Calculated properties

orthorhombic SnCsI2Br in Pmmm, orthorhombic, started as Pmmm; DFT (r2SCAN); heat of formation: -1.25 eV/atom
rhombohedral Ru3Al3Ti2 in R-3m, rhombohedral; AM05 (remark: doubtful: it includes the strain energy of another functional's geometry); heat of formation: -0.38 eV/atom
tetragonal Pt3Ta in I4/mmm, tetragonal; AM05 (remark: doubtful: it includes the strain energy of another functional's geometry); heat of formation: -0.69 eV/atom
tetragonal Ga2Cu2La in P4/nmm, tetragonal; DFT (r2SCAN); heat of formation: -0.48 eV/atom
orthorhombic CuGe2P3 in Imm2, orthorhombic; DFT (LDA) (remark: doubtful: it includes the strain energy of another functional's geometry); heat of formation: -0.11 eV/atom
triclinic C10H10F2CdN6O2 in P-1, triclinic; r2SCAN+D3(BJ) (remark: doubtful: it includes the strain energy of another functional's geometry); heat of formation: -0.42 eV/atom
orthorhombic VHfN2 in Pmmn, orthorhombic; MS2 (remark: not the ground state; doubtful: it includes the strain energy of another functional's geometry); heat of formation: -1.43 eV/atom
rhombohedral TaMo3C2N2 in R-3m, rhombohedral; BEEF-vdW (remark: doubtful: it includes the strain energy of another functional's geometry); heat of formation: -0.14 eV/atom
monoclinic C7H4Br2Se in P21/m, monoclinic; PBEsol+D3(BJ) (remark: doubtful: it includes the strain energy of another functional's geometry); heat of formation: 0.20 eV/atom
rhombohedral W2PtTe3Se3 in R3, rhombohedral; rev-vdW-DF2; heat of formation: -0.01 eV/atom
Ti5Ru6Al in Immm; DFT (PBEsol); heat of formation: -0.77 eV/atom
rhombohedral Al3GaTi2 in R-3m, rhombohedral; PET-MAD-S 1.6 (machine-learned potential); heat of formation: -0.39 eV/atom
hexagonal GaScZn4O7 in P63/mmc, hexagonal; DFT (LDA) (remark: doubtful: it includes the strain energy of another functional's geometry); heat of formation: -2.20 eV/atom
trigonal Mo2NbSiC4 in P3m1, trigonal, P3m1 order with 30% unlike pairs; mBEEF (remark: doubtful: it includes the strain energy of another functional's geometry); heat of formation: 0.30 eV/atom
orthorhombic scandium oxide fluoride in Pmmn, orthorhombic; RPA@r2SCAN; heat of formation: -3.97 eV/atom
CuAgHgSiS4 in I-4; DFT (PBEsol); heat of formation: -0.40 eV/atom
orthorhombic Ni2Co4Nb5Ti in Imm2, orthorhombic; TM (remark: doubtful: it includes the strain energy of another functional's geometry); heat of formation: -0.15 eV/atom
hexagonal tantalum digermanide in P6222, hexagonal; optB86b-vdW; heat of formation: -0.25 eV/atom
tetragonal ZnRuSr2O6 in I4/m, tetragonal; r2SCAN+D3(BJ)-ATM; heat of formation: -2.11 eV/atom
orthorhombic InZn5Sc6 in Cmmm, orthorhombic; PET-MAD-S 1.6 (machine-learned potential); heat of formation: -0.45 eV/atom
cubic IrMoNb2 in Fm-3m, cubic; SOGGA11; heat of formation: -0.32 eV/atom
Ta6W5Ru in Immm; SOGGA11; heat of formation: -0.18 eV/atom
hexagonal CuAgCs2Te2 in P-6m2, hexagonal; DFT (PBEsol); heat of formation: -0.57 eV/atom
trigonal Cd6Mg2S7Se in P3m1, trigonal; DFT (LDA) (remark: doubtful: it includes the strain energy of another functional's geometry); heat of formation: -0.85 eV/atom
In3S4 in C2/m; RPA@r2SCAN; heat of formation: -0.71 eV/atom
hexagonal dirubidium uranium hexafluoride in P-62m, hexagonal; DFT (PBEsol); heat of formation: -3.25 eV/atom
tetragonal Ni5Fe in P4/mmm, tetragonal; SevenNet-l3i5 (machine-learned potential); heat of formation: 0.00 eV/atom
hexagonal AlRbAsH in P63mc, hexagonal; RPA@r2SCAN; heat of formation: -0.61 eV/atom
Sn2VSe5S in Cm; r2SCAN+D3(BJ); heat of formation: -0.54 eV/atom
hexagonal Ru3YB2 in P6/mmm, hexagonal; RPA@r2SCAN; heat of formation: -0.46 eV/atom
ScZrN2 in P4/mmm; WC (remark: doubtful: it includes the strain energy of another functional's geometry); heat of formation: -2.29 eV/atom
monoclinic lutetium orthoarsenate in P21/c, monoclinic; MACE-MPA-0 (machine-learned potential); heat of formation: -2.41 eV/atom